Calculated properties

DFT-PBEsol predicts that L21 MnRu2Si (+3% biaxial strain in the (001) plane, other dimensions held) has a near-Fermi-level density of states (DOS, window half-width ≈ 0.2 eV) of 0.608 states/eV per atom, an average vF of 2.893 10⁵ m/s, a spin polarisation in the vicinity of the Fermi level of 94.37 %, a maximum site-projected spin moment of 2.941 μB, an energy difference ΔE with respect to the unstrained lattice of 39.88 meV atom⁻¹ and an average in-plane stress (tensile positive) of 16.05 GPa.

DFT (LDA) predicts that CaSrTi2O6 in Fm-3m, #225 has a volume of 11.3 Å³ per atom.

SevenNet-0 (machine-learned potential) gives In2AlBi3 in P3m1, #156 an elastic stiffness coefficient c44 of 9.08 GPa.

HSE06@PBE gives a sheet of WMoS4 (+2% biaxial strain in its plane) an EA of 4.06 eV.